Simulation summary

crystal, symmetry, case, method, remark, Fermi contact hyperfine coupling a_iso of ¹⁷O [MHz], ¹⁷O anisotropic HFCC A_aniso (A∥ = A_iso + 2A_aniso) [MHz]
monoclinic hafnium(IV) oxide, "P21/c, No. 14", "Nb-on-Hf substitution paired with an O vacancy, charge -3, spin 1, on the O site with 3 Hf at a mean 2.08 Å, about C1 symmetry, nucleus: O with 3 Hf at 2.07 to 2.15 Å, 2.83 Å from the atom with the most spin", r2SCAN on HSE06 geometries, the ground state is unsure; in a test radical the isotropic part was over 25% off the all-electron value, -8.05, -1.26